First-principles data

WC gives Au₃InBi [P3m1, trigonal] (ε_biax = +1% in the (0001) plane) a DOS within ~0.2 eV of E_F of 0.365 states/eV per atom and an average in-plane stress (σ_xx + σ_yy)/2 (tensile > 0) of 1.234 GPa.
HSE06 hybrid DFT gives LiOsBi₂O₆ [R3, rhombohedral] a calculated energy band gap of 1.64 eV.
PET-MAD-S 1.6 (machine-learned potential) predicts that V₂WSiGe₅ [P1, triclinic] (under uniaxial strain of -1.2% in the [010] direction) has an average volume per atom of 14.1 Å^3/atom.
vdW-DF2 predicts that Rh₂CoIn [I4/mmm, tetragonal] has an average volume per atom of 16.4 Å^3/atom.
WC gives Cr₄AgHgSe₈ [F4̄3m, cubic] (spin arrangement: tetrahedral) a magnetic moment per atom of 0.00 Bohr magnetons per atom.
RPA@r2SCAN gives In₂Zn₂O₅ [P3̄m1, trigonal] an E_f of -1.60 eV/atom.
r2SCAN meta-GGA gives Pd₃Ni₃Ag₂AuSn₆ [R3, rhombohedral] a lattice constant a of 7.549 Å, a cell parameter along the c axis of 16.49 Å, a density of 9.920 g/cm3, an average nearest-neighbor distance of 2.652 Å, a minimum first-shell coordination distance d_min of Ag of 2.722 Å and a longest center-to-vertex distance in the Ag coordination polyhedron of 2.991 Å.
HSE06 hybrid DFT gives bismuth sulfide (Bi₂S₃) [Pccn, orthorhombic] (+2.4% biaxial (001) strain at constant perpendicular cell length) a calculated direct band gap of 2.560 eV. Experiment gives Bi2S3 (Pnma) a smallest direct gap of 1.7 eV (electrodeposited film).